Formula, System, Functional, Remark, Result
pristine W(110) after an uptake of 21.2 H atoms nm⁻², "recoil ejection of WH from the surface, outward-normal kick to the whole WH group incl. shared ligands, 10 W-W, 3 W-H and 1 H-W bonds to the surface, W 1.21 Å below the highest atom, 0.85 nm² cell, 0 K, single trajectory at 10.95 eV recoil, departing fragment = kicked atoms plus ligands still attached, minus any that broke away", r²SCAN molecular dynamics, -, departing fragment's kinetic energy normal to the surface at 200.99 fs 0.31 eV; departing fragment's kinetic energy normal to the surface at 295.12 fs 0.27 eV
"rearranged form of bare monoclinic HfO2(001), then modified (added HCl: 5.7 per nm²)", "recoil ejection of HfCl from the surface, 15.44 eV recoil of HfCl as a whole along the outward surface normal, 5 Hf-O and 1 Hf-Cl bonds to the surface, Hf 2.21 Å below the highest atom, 1.06 nm² cell, 0 K, single trajectory, departing fragment = kicked atoms plus any ligands still attached, minus any atoms that broke away", r²SCAN molecular dynamics, "may be off, as the trajectory didn't conserve energy well", departing fragment's kinetic energy normal to the surface at 14.8 fs 13.31 eV; departing fragment's kinetic energy normal to the surface at 29.8 fs 10.61 eV; departing fragment's kinetic energy normal to the surface at 46.3 fs 8.49 eV; departing fragment's kinetic energy normal to the surface at 65.8 fs 6.29 eV; departing fragment's kinetic energy normal to the surface at 89.49 fs 4.01 eV; departing fragment's kinetic energy normal to the surface at 117.97 fs 2.59 eV
"HCl-treated Si(111) (starting termination of one H per top Si, uptake of 3.5 HCl per nm²)", "recoil ejection of Cl from the surface, kick along the outward normal to the Cl atom, which has 1 Cl-Si bond to the surface and is outermost, 1.15 nm² cell at 0 K, one trajectory after a recoil of 4.271 eV, the departing fragment being the kicked atoms with any ligands that hung on them, less any that have broken away", r²SCAN molecular dynamics, -, departing fragment's kinetic energy normal to the surface at 10.65 fs 3.71 eV; departing fragment's kinetic energy normal to the surface at 23.34 fs 2.53 eV; departing fragment's kinetic energy normal to the surface at 38.74 fs 1.28 eV; departing fragment's kinetic energy normal to the surface at 71.74 fs 0.06 eV; departing fragment's kinetic energy normal to the surface at 124.54 fs 0.04 eV; departing fragment's kinetic energy normal to the surface at 210.34 fs 0.07 eV